Simulation summary

Q: What does r²SCAN+rVV10 give for CdPoO3 (R-3)?
A: The density is 8.16 g/cm³, the energy above competing phases is 96 meV/atom and the cohesive energy is 3.60 eV/atom.

Task: estimate the r²SCAN+rVV10 result for CdSnSCl2 (Cmcm).
Answer: density 4.50 g/cm³, energy above competing phases -8 meV/atom and cohesive energy 3.17 eV/atom
When CdSnSCl2 (orthorhombic) is measured, the density is 4.491 g/cm³ (calculated from X-ray cell).

Task: estimate the r2SCAN meta-GGA result for LiLaSiH (P4/nmm).
Answer: density 4.13 g/cm³, energy above competing phases 131 meV/atom, cohesive energy 3.66 eV/atom and states at Fermi level 0.42 per eV per atom

Task: estimate the r2SCAN meta-GGA result for CsTlO2 (P63/mmc).
Answer: density 8.33 g/cm³

Q: What does GGA-PBE give for LiGeBO4 (I-4)?
A: The density is 3.54 g/cm³, the energy above competing phases is -21 meV/atom and the cohesive energy is 5.52 eV/atom.

Task: estimate the r2SCAN meta-GGA result for Li2TiSe3 (C2/m).
Answer: density 4.32 g/cm³, energy above competing phases -1 meV/atom and cohesive energy 3.93 eV/atom

Q: What does r²SCAN+rVV10 give for K3LaBi2 (P21/m)?
A: The density is 4.76 g/cm³ and the cohesive energy is 2.67 eV/atom.

Q: What does r2SCAN meta-GGA give for Rb3Hg2F7 (I4/mmm)?
A: The density is 5.56 g/cm³, the energy above competing phases is 4 meV/atom and the cohesive energy is 3.07 eV/atom.

Task: estimate the r²SCAN+rVV10 result for CsRbO (P4/nmm).
Answer: density 4.98 g/cm³ and cohesive energy 2.62 eV/atom

Task: estimate the r2SCAN meta-GGA result for ZrCo4Al8 (I4/mmm).
Answer: density 5.12 g/cm³, energy above competing phases 48 meV/atom, cohesive energy 4.57 eV/atom and states at Fermi level 0.49 per eV per atom

Q: What does r2SCAN meta-GGA give for K2AgNiF6 (Fm-3m)?
A: The density is 4.14 g/cm³, the energy above competing phases is -7 meV/atom, the cohesive energy is 3.80 eV/atom and the states at Fermi level is 0.15 per eV per atom.

Q: What does r2SCAN meta-GGA give for LiRuSn4 (I4/mcm)?
A: The density is 7.80 g/cm³, the cohesive energy is 3.71 eV/atom and the states at Fermi level is 0.37 per eV per atom.

Q: What does r²SCAN+rVV10 give for CsTcCl6 (C2/c)?
A: The density is 3.46 g/cm³, the cohesive energy is 3.24 eV/atom and the states at Fermi level is 0.594 per eV per atom.

Task: estimate the r2SCAN meta-GGA result for cubic CeO2.
Answer: density 7.11 g/cm³ and cohesive energy 6.94 eV/atom
Measurements on CeO2 (Fm-3m) find a density of 7.3 g/cm³ (cubic).

Task: estimate the r²SCAN+rVV10 result for Sr2Ni5O12 (P-1) (no spin).
Answer: density 4.81 g/cm³ and cohesive energy 4.78 eV/atom

Task: estimate the GGA-PBE result for Sc3CBi (Pm-3m).
Answer: density 6.17 g/cm³, energy above competing phases -107 meV/atom, cohesive energy 5.22 eV/atom and states at Fermi level 0.69 per eV per atom